compound & symmetry & system & functional & remark & result \\
\hline
SrBi2O4 & No. 12 & oxygen vacancy defect, Wyck. 4i, x/a = 0.33, y/b = 0, z/c = 0.58 & DD-RSH-CAM & - & E(2+/+) - E_VBM 2.78 eV; E_CBM - E(2+/+) 2.03 eV; E(+/0) - E_VBM 2.92 eV; E_CBM - E(+/0) 1.89 eV \\
gallium monoarsenide (GaAs) & - & copper substitutional on gallium next to a nitrogen substitutional on arsenic & r²SCAN & - & E(−/2−) - E_VBM 0.39 eV \\
Sc2GeSe4 & No. 227 & scandium antisite on the germanium site & HSE & - & E(+/0) - E_VBM 1.23 eV; E_CBM - E(+/0) 0.02 eV \\
4H-carborundum & - & aluminum substitutional on silicon next to a scandium substitutional on silicon & HSE & - & E(0/−) - E_VBM 0.35 eV; E_CBM - E(0/−) 2.79 eV; E(−/2−) - E_VBM 1.12 eV; E_CBM - E(−/2−) 2.02 eV \\
BaSi(PO4)2 & No. 12 & chlorine substitutional on oxygen, Wyck. 4i, x/a = 0.32, y/b = 0, z/c = 0.88 & DD-RSH-CAM & - & E(+/−) - E_VBM 6.06 eV; E_CBM - E(+/−) 3.84 eV \\
bismuthinite (bismuth trisulfide) & No. 62 & native sulfur interstitial & HSE & - & E(4+/2+) - E_VBM 0.70 eV; E_CBM - E(4+/2+) 1.29 eV; E(2+/0) - E_VBM 0.88 eV; E_CBM - E(2+/0) 1.11 eV; E(0/2−) - E_VBM 1.75 eV; E_CBM - E(0/2−) 0.23 eV \\
ordered AgAlTe1.5Se0.5 & No. 5 & silicon substitutional on aluminum & r²SCAN+rVV10 with HSE06 band edges & further charges may be stable & E(+/−) - E_VBM 1.50 eV; E_CBM - E(+/−) 0.57 eV \\
ordered Mg0.5Cd0.25Zn0.25Se & No. 121 & lithium substitutional on zinc & DD-RSH-CAM & - & E(+/−) - E_VBM 0.86 eV; E_CBM - E(+/−) 2.59 eV \\